Computed values

Boltzmann equation in the hybrid HSE06 gives monoclinic Al1 O4 Si1 Tl1 [#14] a mean width of the phonons, as a share of their frequency, in HSE06 at 300 K of 23.3 %. HSE06, on the structure from r2SCAN gives tetragonal Ag2 O4 P1 Rb1 [#121] an electronic permittivity in HSE06 of 3.15.